{"compound": "KNa2Au3SbAs", "space_group": "#160", "method": "SG4", "transverse wave speed c_T in a polycrystalline solid [km s⁻¹]": 1.463, "Debye temperature derived from elastic moduli [K]": 167.3}
{"compound": "BaSr2O3", "space_group": "Cmcm", "method": "MACE-MPA-0 (machine-learned potential)", "transverse wave speed c_T in a polycrystalline solid [km s⁻¹]": 2.613, "Debye temperature derived from elastic moduli [K]": 325.1}
{"compound": "SnSi5", "space_group": "#44", "method": "PBEsol", "transverse wave speed c_T in a polycrystalline solid [km s⁻¹]": 3.991, "Debye temperature derived from elastic moduli [K]": 469.7}
{"compound": "Fe2Zn2Ge", "space_group": "#164", "method": "PBEsol", "transverse wave speed c_T in a polycrystalline solid [km s⁻¹]": 2.522, "Debye temperature derived from elastic moduli [K]": 349.1}
{"compound": "Li4BaSr3P4", "space_group": "#12", "method": "PET-OMAD-S (machine-learned potential)", "transverse wave speed c_T in a polycrystalline solid [km s⁻¹]": 3.074, "Debye temperature derived from elastic moduli [K]": 358.7}
{"compound": "SnGe3S8", "space_group": "#1", "method": "PET-MAD-S 1.6 (machine-learned potential)", "transverse wave speed c_T in a polycrystalline solid [km s⁻¹]": 1.766, "Debye temperature derived from elastic moduli [K]": 197.2}
{"compound": "MgBi4O8", "space_group": "#2", "method": "PBEsol", "transverse wave speed c_T in a polycrystalline solid [km s⁻¹]": 2.237, "Debye temperature derived from elastic moduli [K]": 300.6}
{"compound": "Rb3TaS2Se2", "space_group": "Fmm2", "method": "PBEsol", "transverse wave speed c_T in a polycrystalline solid [km s⁻¹]": 1.264, "Debye temperature derived from elastic moduli [K]": 130.8}
{"compound": "Mg2Hg2SSeTe2", "space_group": "#35", "method": "PBEsol", "transverse wave speed c_T in a polycrystalline solid [km s⁻¹]": 1.525, "Debye temperature derived from elastic moduli [K]": 165.5}
{"compound": "SrCaSn2O6", "space_group": "Amm2", "method": "MACE-MPA-0 (machine-learned potential)", "transverse wave speed c_T in a polycrystalline solid [km s⁻¹]": 3.307, "Debye temperature derived from elastic moduli [K]": 464.0}
{"compound": "Sr3Ag2PdZn3Ga3", "space_group": "#8", "method": "PET-MAD-S 1.6 (machine-learned potential)", "transverse wave speed c_T in a polycrystalline solid [km s⁻¹]": 1.957, "Debye temperature derived from elastic moduli [K]": 227.7}
{"compound": "CoAlCu", "space_group": "#107", "method": "HSE06", "transverse wave speed c_T in a polycrystalline solid [km s⁻¹]": 3.473, "Debye temperature derived from elastic moduli [K]": 507.9}
{"compound": "CaAg3Au2", "space_group": "#44", "method": "PET-OMAD-S (machine-learned potential)", "transverse wave speed c_T in a polycrystalline solid [km s⁻¹]": 1.746, "Debye temperature derived from elastic moduli [K]": 218.2}
{"compound": "MgHg2Zn2Te5", "space_group": "#44", "method": "PBEsol", "transverse wave speed c_T in a polycrystalline solid [km s⁻¹]": 1.609, "Debye temperature derived from elastic moduli [K]": 170.1}
{"compound": "Sr2Ru4Si2AsP", "space_group": "#38", "method": "PET-OMat-S (machine-learned potential)", "transverse wave speed c_T in a polycrystalline solid [km s⁻¹]": 3.087, "Debye temperature derived from elastic moduli [K]": 381.8}
{"compound": "Cs3Ga3SbAs2H3", "space_group": "#146", "method": "PBEsol", "transverse wave speed c_T in a polycrystalline solid [km s⁻¹]": 2.013, "Debye temperature derived from elastic moduli [K]": 227.5}